Calculated properties

With r2SCAN+rVV10, we obtain for B at the C position (BC) in MgZrInC in P-6m2 (1 out of 8) (remark: doubtful: it includes the strain energy of another functional's geometry) a substitution energy of 1.2 eV.
Calculations on P at the Te position (PTe) in ordered CdSe0.5Te0.5 in P3m1 (1 out of 9) with PBEsol yield a substitution energy of 1.3 eV.
With PET-MAD-S 1.6+D3(BJ) (machine-learned potential), we obtain for Br at the S position (BrS) (site 3 of 4) in ordered W0.5Mo0.5S2 in P-3m1 (1 out of 32) a substitution energy of 1.1 eV.
Calculations on Mo at the Nb position (MoNb) in HfNbC2 in R-3m (1 out of 7) with PBEsol yield a substitution energy of 1.3 eV.